amorphous oxide of Ga and Zn in the atomic ratio 5:1, Ga atom (bonded to 4 O; 3.80 Å from the defect) at an O vacancy holding one H (charge -1; as H on metal; the missing O was bonded to 2 Ga and 1 Zn; nearest metals Ga at 1.4 Å, Ga at 1.8 Å, Zn at 2.8 Å, Ga at 3.2 Å and Ga at 3.3 Å) by HSE06 on r²SCAN geometries (remark: such values missed their lab check; a learned potential made the glass; metals trap two of the electrons) -> ⁷¹Ga quadrupole coupling constant (C_Q) 19.8 MHz